Calculated properties

formula & symmetry & system & theory & computed VBM–CBM gap [eV] & measured \\
\hline
SrC$_{2}$ & I4/mmm, no. 139 & keeping the CaC$_{2}$ lattice & HSE06@PBE & 2.27 & - \\
Mg$_{3}$Bi$_{2}$ & P-3m1, no. 164 & keeping the Mg$_{3}$Sb$_{2}$ lattice & DFT (PBE) & 0.00 & Mg3Bi2 (amorphous): optical gap = 0.42 eV (film, annealed at 200 K, 40.4 at.% Bi, optical absorption) \\